| compound | symmetry | case | functional | remark | result |
|---|---|---|---|---|---|
| monoclinic LiCu3Zr2O6(110) surface | C2/m, no. 12 | on: cation | DFT (r2SCAN) | with the H2O split | adsorption energy of H2O on a metal or metalloid ion -1.73 eV |
| monoclinic Bi31TcAs16S32 | Pm, no. 6 | - | r2SCAN+rVV10 | - | formation energy -0.28 eV/atom |
| Hf3ZrO8 | P1 | - | DFT (r2SCAN) | - | net magnetic moment 0.00 μB/atom |
| monoclinic Al3RuO6 | C2, no. 5 | - | DFT (r2SCAN) | - | calculated band gap 0.57 eV |
| tetragonal LiCaMgPd13Si2 | P4mm, no. 99 | - | DFT (r2SCAN) | - | density 9.00 g/cm³; energy above competing phases 51 meV/atom; cohesive energy 4.30 eV/atom; states at Fermi level 0.59 per eV per atom |
| TlCa7W8O32 | P-4 | - | r2SCAN+U+rVV10 | - | formation energy -2.67 eV/atom |
| monoclinic CdGa4O7 | C2/c, no. 15 | - | DFT (r2SCAN) | - | formation energy -1.94 eV/atom |
| orthorhombic ordered Ba0.5Sr1.5InO3Cl | Cmm2, no. 35 | - | r2SCAN+rVV10 | - | shear modulus 41 GPa; Young's modulus 105 GPa |
| V2W | Fmmm | (111) surface | DFT (r2SCAN) | - | surface energy 3.19 J/m2 |
| orthorhombic Li2Ga2TiGeO8 | P2221, no. 17 | H_i | derived from HSE06, and from the study of a defect (r2SCAN, against HSE06's band edges, with one trapped carrier's self-interaction removed), and from the study of a defect (r2SCAN, against HSE06's band edges) | - | formation energy of H⁺ at hydrogen's donor level 1.63 eV |
| orthorhombic RhIrPt | Cmcm, no. 63 | - | DFT (r2SCAN) | - | density 18.84 g/cm³; energy above competing phases 42 meV/atom; cohesive energy 6.07 eV/atom; states at Fermi level 1.36 per eV per atom |
| rhombohedral MoB6O12 | R-3, no. 148 | - | hybrid DFT (HSE06) | - | calculated band gap 4.06 eV |
| orthorhombic SrCuInS3 | Cmcm, no. 63 | - | hybrid DFT (HSE06) | - | calculated band gap 1.64 eV |
| tetragonal La2O2Te(001) surface | I4/mmm, no. 139 | - | band alignment in G0W0 (on r2SCAN's bands) | - | ionisation energy by G0W0 6.99 eV; electron affinity by G0W0 3.71 eV |
| W14Os3Ir15 | P1 | - | DFT (r2SCAN) | - | density 21.19 g/cm³; energy above competing phases 0 meV/atom; cohesive energy 7.88 eV/atom; states at Fermi level 0.55 per eV per atom |
| triclinic Ag15CuCd8Ge8Se32 | P1, no. 1 | - | HSEsol | - | volume 25.5 Å³/atom |